Computed values

DFT-PBEsol gives Al₂In₃P₄N in No. 44 a ΔHf of -0.29 eV/atom.
DFT (LDA) gives Tl₂Y₂Te₃S in No. 8 (remark: doubtful: it includes the strain energy of another functional's geometry) a ΔHf of -1.16 eV/atom.
DFT-PBEsol predicts that GaAuAgMgCa in No. 20 has a ΔHf of -0.43 eV/atom.
r2SCAN+SOC gives SrPdAu4 in P-6m2 a ΔHf of -0.54 eV/atom.
DFT (LDA) gives ZrMoSi in Fmmm (remark: doubtful: it includes the strain energy of another functional's geometry) a ΔHf of -0.56 eV/atom.
DFT-PBEsol predicts that NaAuPbSe2 in P2/c has a ΔHf of -0.53 eV/atom.
DFT-r2SCAN gives GeSnTeSe in Cm (remark: doubtful: it includes the strain energy of another functional's geometry) a ΔHf of -0.18 eV/atom.
DFT-HSE06 predicts that Ga₃AgLa₂ in No. 8 has a ΔHf of -0.67 eV/atom.
HSE06+D3(BJ) gives Ti3S5Se in R3 a ΔHf of -1.54 eV/atom.
DFT-PBEsol gives Zr₄B₂TeSe in No. 187 a ΔHf of -1.01 eV/atom.
DFT (LDA) predicts that ordered Hf₂.₅Ti₀.₅Sn in No. 139 has a ΔHf of -0.30 eV/atom.
PET-OMAD-S (machine-learned potential) predicts that Pd₃VTi₂Ge₃ in No. 38 (remark: not the ground state) has a ΔHf of -0.62 eV/atom.
DFT-HSE06 gives GaNi₃Ba₂ in No. 25 a ΔHf of -0.03 eV/atom.
r2SCAN+rVV10 predicts that GeAs₄STe₆ in No. 164 has a ΔHf of -0.02 eV/atom.
DFT (LDA) gives sulvanite-type Cu3VTe4 in P-43m a ΔHf of -0.21 eV/atom.
DFT-r2SCAN gives Pb4S2SeTe in R3m (remark: doubtful: it includes the strain energy of another functional's geometry) a ΔHf of -0.61 eV/atom.
r2SCAN+SOC gives Al₃GaSeTe₅ in No. 6 (remark: doubtful: it includes the strain energy of another functional's geometry) a ΔHf of -0.51 eV/atom.
WC predicts that Ag₂Pt₃ in No. 164 has a ΔHf of 0.00 eV/atom.
rVV10 predicts that AlGa₂B₂P₅ in No. 160 has a ΔHf of -0.22 eV/atom.
DFT-HSE06 predicts that Au2Ag in I4/mmm (remark: doubtful: it includes the strain energy of another functional's geometry) has a ΔHf of 0.00 eV/atom.
PET-OMat-S (machine-learned potential) predicts that ScCu₂CrN in No. 123 has a ΔHf of 0.08 eV/atom.
DFT-PBEsol predicts that Hf2Rh6C in Fm-3m has a ΔHf of -0.75 eV/atom.
PET-OMAD-S (machine-learned potential) gives Zn2Ge2Bi3As in C2 a ΔHf of 0.12 eV/atom.
PET-OMat-S (machine-learned potential) predicts that Ga8P7As in P3m1 has a ΔHf of -0.40 eV/atom.
In the lab, P2S3 (phase not stated) shows a formation enthalpy of -19.2 kcal/mol (relative to white phosphorus). PBEsol+D3(BJ) gives P2S3 in Pnma (remark: doubtful: it includes the strain energy of another functional's geometry) a ΔHf of -0.15 eV/atom.
optB86b-vdW gives Bi₄Se₃O₄ in No. 38 (remark: doubtful: it includes the strain energy of another functional's geometry) a ΔHf of -1.00 eV/atom.
SevenNet-0 (machine-learned potential) predicts that Ga₂SrBa₂AsP₃ in No. 8 has a ΔHf of -0.90 eV/atom.
DFT-r2SCAN gives BiIn₂LiS₂ in No. 119 a ΔHf of -0.68 eV/atom.
N12 gives TaNa₂RbSe₄ in No. 121 a ΔHf of -0.92 eV/atom.
DFT-HSE06 predicts that In₂GeO in No. 166 has a ΔHf of -0.48 eV/atom.
DFT (LDA) predicts that Y2SiS in R-3m (remark: doubtful: it includes the strain energy of another functional's geometry) has a ΔHf of -1.51 eV/atom.
DFT-r2SCAN predicts that Mg₂NaCsSb₂ in No. 164 has a ΔHf of -0.65 eV/atom.